At the HSE level, extra O atom at an interstitial site near the amorphous ZrO2/amorphous Al2O3 interface (d = 5.3 Å into a-ZrO2 (interface 1), coordination 1 O + 2 Zr for charge +2 and 3 Zr for charge -2) (remark: one site in one model; the glass itself may hold the carrier; the defect moves or rebonds away from this site; this method missed its lab check) shows a transition level above valence band of amorphous ZrO2 (+2/+1) of 0.72 eV, a transition level below conduction band of amorphous ZrO2 (+2/+1) of 4.35 eV, a transition level above valence band of amorphous Al2O3 (+2/+1) of 0.74 eV and a transition level below conduction band of amorphous Al2O3 (+2/+1) of 4.70 eV.

At the r²SCAN level, an O atom (bonded to 3 In and 1 Zn; 3.75 Å from the defect) at an O vacancy (charge 0; the missing O was bonded to 3 In and 1 Zn; nearest metals In at 2.0 Å, In at 2.2 Å, In at 2.5 Å, Zn at 3.3 Å and In at 3.5 Å) in amorphous In-Zn oxide (In:Zn = 5:1) (remark: such values missed their lab check; a learned potential made the glass; it may ionize in a larger cell) shows a quadrupole coupling C_Q of ¹⁷O of 2.52 MHz and a field-gradient asymmetry η of 0.57.

According to r2SCAN+rVV10 on rev-vdW-DF2 geometries, an ordered monolayer of C6H6O (R-OH → RO* + H*, R = phenyl, H* on a surface anion) on clean (110) facet of RuO2 (surface density 2.55 molecules per nm², 1 in each cell) (remark: not checked against measurements; r2SCAN+rVV10's magnetism here may be an artefact; without spin, though the layer may be magnetic) has a reaction energy per molecule (from the uncoated surface and the gas, negative if favourable) of -2.63 eV.

At the r2SCAN+rVV10 on rev-vdW-DF2 geometries level, an ordered monolayer of the thiol C12H23F3S (R-SH → RS* + ½ H2, R = 12,12,12-trifluorododecyl) on pristine (111) facet of Ir (surface density 3.93 molecules per nm², 1 in each cell) (remark: this kind of calculation missed its lab check; such changes were mostly too negative) shows a change in work function on coating of -0.82 eV.

At the r2SCAN+rVV10 level, one chlorine atom on free-standing monolayer hexagonal BN with a six-atom pore (one missing hexagon) (at the point of landing) shows a distance from the sheet's mid-plane of 0.00 Å, a Bader charge of Cl of -0.52 e, a magnetic moment in the PAW sphere of Cl of 0.26 μB, a shortest distance from the guest Cl to the sheet's B of 1.80 Å, a largest displacement of an atom of the sheet of 0.31 Å and a net spin moment of 1 μB.

At the r²SCAN level, Hf0.5Zr0.5O2:Gd (6.25 cat%) in the monoclinic P21/c phase with compensating V_O on 1.56% of sites (coherent with the (001) plane of the polar phase at +2% biaxial strain, in its own most stable orientation, one SQS supercell (Hf15Zr15Gd2O63)) (remark: not checked against measurements) shows an energy relative to the polar Pca21 film of -74.2 meV per formula unit.

According to r2SCAN+rVV10//rev-vdW-DF2, the decomposition of Ni(CH2CHCH2)2* to Ni(CH2CHCH2)(CH2CHCH)* + H* over Ni/Si-terminated NiSi(111) in the presence of coadsorbed CH2CHCH2 (1.7 nm⁻²) (A = 1.16 nm²) (remark: the same calculation in rev-vdW-DF2 missed its lab check on clean surfaces' barriers; the layer rearranges into a higher form than its reference, and a lower one may exist) has an activation barrier from the adsorbed reactant of 0.79 eV and an energy of the transition state relative to the gas-phase reactant of -1.58 eV.

At the r²SCAN level, Mo on Zn's site in MgZn3Se4 in P-43m (an ordered alloy) (remark: the spin is unsure) shows a unpaired electrons (charge +2) of 2, a unpaired electrons (charge +1) of 3, a unpaired electrons (charge -1) of 5, a local moment on the Mo atom (charge +2, in its PAW sphere) of 1.68 μB, a local moment on the Mo atom (charge +1, in its PAW sphere) of 2.46 μB and a local moment on the Mo atom (charge -1, in its PAW sphere) of 3.67 μB.